Simulation summary

When the gas-phase dissociative ionization e⁻ + Mo(NtBu)Br → Mo(NtBu) + Br⁺ + 2 e⁻ is calculated with B2GP-PLYP-D3(BJ)//ωB97X-D3(BJ) (remark: not checked against measurements; a ground state's spin is unsure; spin-contaminated), the reaction threshold energy from thermochemistry at 0 K is 16.15 eV. We ran PBE0-D3(BJ)//ωB97X-D3(BJ) on Te–Cl bond cleavage on electron attachment to gas-phase TeCl giving Cl⁻ and neutral Te (remark: not checked against measurements) and found that its reaction threshold energy from thermochemistry at 0 K is -0.80 eV. When the gas-phase electron-impact dissociative ionization e + TiF2Cl → TiFCl⁺ + F + 2e is calculated with r²SCAN-D4//ωB97X-D3(BJ) (remark: not checked against measurements; an electronic state is unsure), the reaction threshold energy from thermochemistry at 0 K is 14.27 eV. When the gas-phase dissociative ionization e⁻ + CaMe → Ca + CH3⁺ + 2 e⁻ is calculated with ωB97M-V//ωB97X-D3(BJ) (remark: not checked against measurements), the reaction threshold energy from thermochemistry at 0 K is 11.13 eV. When the gas-phase dissociative electron attachment e⁻ + Si(SiMe3)Cl2 → SiCl2 + SiMe3⁻ is calculated with r²SCAN-D4//ωB97X-D3(BJ) (remark: not checked against measurements), the reaction threshold energy from thermochemistry at 0 K is 1.24 eV. When the gas-phase dissociative ionization e⁻ + Hacnac → CH3NHC(CH3)CHCO⁺ + CH3 + 2 e⁻ (parent molecule: 4-methylamino-3-penten-2-one) is calculated with r²SCAN-D4//ωB97X-D3(BJ), the reaction threshold energy from thermochemistry at 0 K is 8.93 eV. When the electron-impact fragmentation of CoOF2 gas into the cation CoF2⁺ and the atomic anion O⁻ is calculated with B2GP-PLYP-D3(BJ)//ωB97X-D3(BJ) (remark: not checked against measurements), the reaction threshold energy from thermochemistry at 0 K is 12.38 eV. When the gas-phase dissociative ionization e⁻ + TiCpMe → TiMe⁺ + Cp + 2 e⁻ is calculated with r²SCAN-D4//ωB97X-D3(BJ) (remark: not checked against measurements), the reaction threshold energy from thermochemistry at 0 K is 10.69 eV. When the gas-phase dissociative ionization e⁻ + ZnEt(iPr) → ZnEt + iPr⁺ + 2 e⁻ is calculated with PBE0-D3(BJ)//ωB97X-D3(BJ) (remark: not checked against measurements), the reaction threshold energy from thermochemistry at 0 K is 9.80 eV. When the gas-phase dissociative electron attachment e⁻ + SiH2(NHtBu)2 → SiH(NHtBu)2⁻ + H is calculated with r²SCAN-D4//ωB97X-D3(BJ) (remark: not checked against measurements), the reaction threshold energy from thermochemistry at 0 K is 2.89 eV. When the gas-phase dissociative electron attachment e⁻ + GaH(NEtMe) → GaH + NEtMe⁻ is calculated with r²SCAN-D4//ωB97X-D3(BJ) (remark: not checked against measurements), the reaction threshold energy from thermochemistry at 0 K is 1.18 eV. When the gas-phase dissociative electron attachment e⁻ + Si(SiMe3)Cl3 → SiCl3 + SiMe3⁻ is calculated with r²SCAN-D4//ωB97X-D3(BJ) (remark: not checked against measurements), the reaction threshold energy from thermochemistry at 0 K is 2.61 eV. When the gas-phase dissociative electron attachment e⁻ + BaBr → Ba + Br⁻ is calculated with PBE0-D3(BJ)//ωB97X-D3(BJ) (remark: not checked against measurements), the reaction threshold energy from thermochemistry at 0 K is 0.92 eV. When the gas-phase dissociative electron attachment e⁻ + SiH3(iPr-amd) → SiH2(iPr-amd) + H⁻ (iPr-amd: N,N'-diisopropylacetamidinato) is calculated with B2GP-PLYP-D3(BJ)//ωB97X-D3(BJ) (remark: not checked against measurements), the reaction threshold energy from thermochemistry at 0 K is 3.16 eV. When the gas-phase dissociative ionization e⁻ + Ta(NtBu) → Ta + NtBu⁺ (rearranged) + 2 e⁻ is calculated with r²SCAN-D4//ωB97X-D3(BJ) (remark: not checked against measurements; an atom's spin-orbit lowering may be too small), the reaction threshold energy from thermochemistry at 0 K is 11.62 eV. When the OsF4 + F⁺ + 2e⁻ channel in the electron ionization of gas-phase OsF5 is calculated with r²SCAN-D4//ωB97X-D3(BJ) (remark: not checked against measurements; a ground state's spin is unsure), the reaction threshold energy from thermochemistry at 0 K is 21.02 eV.